{"formula": "Th3Ni3Sb4", "sg": "I-43d", "xc": "r²SCAN+rVV10", "bulk modulus [GPa]": 116}
{"formula": "wurtzite gallium(III) arsenide(10-10) surface", "xc": "r²SCAN+rVV10", "surface energy [J/m²]": 0.74, "observed": "GaAs (F-43m): surface energy 0.76 J/m² ((110) face, fracture surface energy)"}
{"formula": "B2TeO6(011) surface", "sg": "P21/c", "xc": "r²SCAN+D4", "surface energy [J/m²]": 1.00}
{"formula": "CoPd(061) surface", "sg": "Cmcm", "xc": "RPBE", "surface energy [J/m²]": 1.48}
{"formula": "DyAlO3", "sg": "Pnma", "xc": "DFT (r2SCAN)", "mean surface energy of the equilibrium shape [J/m²]": 1.75, "share of the equilibrium shape on its main form of face [%]": 52, "flatness of the equilibrium shape": 1.02, "elongation of the equilibrium shape": 1.07, "sphericity of the equilibrium shape": 0.94, "formation energy of a 5 nm particle [eV per atom]": -3.529}
{"formula": "AlCr2VO6", "sg": "R3", "xc": "hybrid DFT (HSE06)", "calculated band gap [eV]": 3.13}
{"formula": "Rb4SrO2(O2)", "sg": "Cccm", "xc": "hybrid DFT (HSE06)", "volume [Å³ per atom]": 23.8}
{"formula": "Ca2LaGa3ZrSi2O14", "sg": "C2", "case": "temperature: 300", "xc": "PET-MAD, anharmonic (SCPH), static frequency at 300 K, on a structure that the potential relaxed and DFT didn't", "static frequency of the lowest optical mode at Γ at 300 K by SCPH in a learned potential [cm⁻¹]": 63}